Calculated properties

delafossite PdCoO2 in R-3m, neutral C interstitial, 28-atom cell
functional: PBEsol+DMFT
largest lasting magnetic moment of any d shell in the paramagnetic regime: 0.169 Bohr magnetons
max. instantaneous d moment: 1.026 Bohr magnetons

Y4HfRh5 in P4/mmm
functional: MACE-MPA-0 (machine-learned potential)
volume per atom: 20 Å³/atom